Simulation summary

| formula | theory | remark | result | experiment |
|---|---|---|---|---|
| CdSnP₂(100)/monoclinic Ga₂O₃(100) interface | r2SCAN+rVV10 | - | work of interfacial separation 0.0714 J/m2; shortest film–substrate distance 1.71 Å; dipole potential step across the interface 0.437 eV | - |
| Tm₂O₂S(0001)/Cu₂CdGeS₄(010) interface | r2SCAN+rVV10 | - | work of interfacial separation 0.777 J/m2; shortest film–substrate distance 2.05 Å; dipole potential step across the interface -0.704 eV | - |
| Sn(101)/TbZn(111) interface, coincidence cell 4 | r2SCAN+rVV10 | - | work of interfacial separation 2.21 J/m2; shortest film–substrate distance 2.83 Å; contact potential difference Φ(Sn) − Φ(TbZn) 1.87 eV | - |
| PtCoO₂(0001)/Pt(111) interface | r2SCAN+rVV10 | - | work of interfacial separation 5.24 J/m2; shortest film–substrate distance 2.78 Å; contact potential difference Φ(PtCoO₂) − Φ(Pt) -0.460 eV | - |
| Mg₂Si(111)/Xe(111) interface | r2SCAN+rVV10 | - | work of interfacial separation 0.161 J/m2; shortest film–substrate distance 3.43 Å; dipole potential step across the interface 0.801 eV | - |
| GaS(0001)/In₄Sn₃O₁₂(100) interface, coincidence cell 2 | r2SCAN+rVV10 | - | work of interfacial separation 0.393 J/m2; shortest film–substrate distance 2.81 Å; dipole potential step across the interface -0.440 eV | - |
| Ca₂Ga₂O₅(010)/MgPdF₆(01-12) interface | r2SCAN+rVV10 | - | work of interfacial separation 1.35 J/m2; shortest film–substrate distance 1.87 Å; dipole potential step across the interface -0.861 eV | - |
| I4/mmm TiAl3(101) on Fm-3m Au(111) | r2SCAN+rVV10 | - | work of interfacial separation 3.29 J/m2; shortest film–substrate distance 2.50 Å; contact potential difference Φ(TiAl₃) − Φ(Au) -0.815 eV | - |
| Fm-3m TiC(100) on P21/c Ba3As14(001) | r2SCAN+rVV10 | this method failed a lab check: work of separation | work of interfacial separation 0.688 J/m2 | - |
| Ir(001) on Ga2O3(0001) (corundum structure) | r2SCAN+rVV10 | this method failed a lab check: a work of adhesion's change between two substrates | work of separation (WoS) 1.45 J/m2; work of adhesion W_ad (at most 2γ_metal) 1.45 J/m2; contact angle (CA) 126 degrees | - |
| Fm-3m Pt(100) on P63/mmc Ru2B3(10-12) | r2SCAN+rVV10 | - | work of interfacial separation 5.08 J/m2; shortest film–substrate distance 2.03 Å; contact potential difference Φ(Pt) − Φ(Ru₂B₃) 0.560 eV | - |
| GaP(110)/Sr₃V₂O₈(01-12) interface | r2SCAN+rVV10 | - | work of interfacial separation 1.11 J/m2; shortest film–substrate distance 2.01 Å; dipole potential step across the interface 1.95 eV | - |
| NaTmS₂(10-14)/SrTiO₃(100) interface | r2SCAN+rVV10 | - | work of interfacial separation 1.75 J/m2; shortest film–substrate distance 2.38 Å; dipole potential step across the interface 0.421 eV | - |
| 2L-TaRhTe₄ | r2SCAN+rVV10 | this method failed a lab check: work of separation | interlayer separation energy 0.358 J/m2 | - |
| Ge(100)/LaN(100) interface | r2SCAN+rVV10 | - | work of interfacial separation 1.24 J/m2; shortest film–substrate distance 1.91 Å; dipole potential step across the interface 2.04 eV | - |
| Ag(100)/Bi₂Se₃O₁₀(110) interface, coincidence cell 2 | r2SCAN+rVV10 | this method failed a lab check: work of separation | work of interfacial separation 0.499 J/m2 | - |
| Cu(111) on ZrO2(210) (polar orthorhombic hafnia structure) | r2SCAN+rVV10 | this method failed a lab check: a work of adhesion's change between two substrates | work of separation (WoS) 1.06 J/m2; work of adhesion W_ad (at most 2γ_metal) 1.06 J/m2; contact angle (CA) 115 degrees | Cu on ZrO2: work of adhesion = 0.65 J/m² (liquid metal) |
| TaIrTe₄(001)/Hf(10-11) interface | r2SCAN+rVV10 | - | work of interfacial separation 1.73 J/m2; shortest film–substrate distance 2.69 Å; contact potential difference Φ(TaIrTe₄) − Φ(Hf) 0.564 eV | - |
| rhombohedral InSe(0001)/InP(111)B interface | r2SCAN+rVV10 | - | work of interfacial separation 0.350 J/m2; shortest film–substrate distance 2.68 Å; dipole potential step across the interface -0.267 eV | - |
| TiTc(111)/Au(111) interface, coincidence cell 2 | r2SCAN+rVV10 | - | work of interfacial separation 3.65 J/m2; shortest film–substrate distance 2.64 Å; contact potential difference Φ(TiTc) − Φ(Au) -1.47 eV | - |
| P21/c SrNb2O6(010) on Cc Cu2SnS3(010) | r2SCAN+rVV10 | - | work of interfacial separation 0.710 J/m2; shortest film–substrate distance 2.04 Å; dipole potential step across the interface -0.331 eV | - |
| WS₂(0001)/Mg₃Sb₂(01-11) interface, coincidence cell 3 | r2SCAN+rVV10 | - | work of interfacial separation 0.176 J/m2; shortest film–substrate distance 3.39 Å; dipole potential step across the interface 0.198 eV | - |
| Cu(111)/Cu₃Al(100) interface | r2SCAN+rVV10 | - | work of interfacial separation 3.60 J/m2; shortest film–substrate distance 2.52 Å; contact potential difference Φ(Cu) − Φ(Cu₃Al) -0.0939 eV | - |
| Fm-3m Ag(100) on P-1 HfZrO4(110) [baddeleyite (110)], fit 2 | r2SCAN+rVV10 | this method failed a lab check: work of separation | work of interfacial separation 0.951 J/m2 | - |